DFT results

At the r2SCAN+U fit to orders, Monte Carlo level, manganese ferrite (MnFe2O4) in Imma (transition: Curie) shows a Curie temperature from energy mapping of 804 K. Measurements on MnFe2O4 (jacobsite) find a Curie temperature of 300 °C, or 573 K (approximate).

According to r2SCAN+U fit to orders, Monte Carlo, nickel manganese oxide (NiMnO3) in R3c (transition: Curie) has a Curie temperature from energy mapping of 187 K. As measured, NiMnO3 (ilmenite, R-3) has a Curie temperature of 164 °C.

At the r2SCAN+U fit to orders, Monte Carlo level, cobalt chromium fluoride (CoCrF6) in P-1 (transition: Curie) shows a Curie temperature from energy mapping of 194 K.